Calculated properties

Q: What does DFT (PBEsol) give for hexagonal tantalum niobium phosphide (TaNbP2) (space group P-6m2) (biaxial ε∥ = +1.5%, (0001) plane)?
A: The perpendicular strain ε⊥ along the (0001) normal is -1.088 %.

Task: estimate the DFT (PBEsol) result for Li2ZrMoO4 (space group P-6m2) (-3% biaxial strain in the (0001) plane) (remark: doubtful).
Answer: perpendicular strain ε⊥ along the (0001) normal 1.702 %